Simulation summary

Q: What does DFT (PBEsol) give for ordered MnS0.5Se0.5 (No. 12) ([001] axis strained uniaxially by +1.6%)?
A: The first-shell S bond distance (max.) is 2.563 Å and the average transverse strain is -0.444 %.

Task: estimate the PBE+D3(BJ) result for MoCrO3S3 (No. 6) (at p = 3 GPa).
Answer: first-shell S bond distance (max.) 2.142 Å and relative change in volume ΔV/V_0 -15.84 %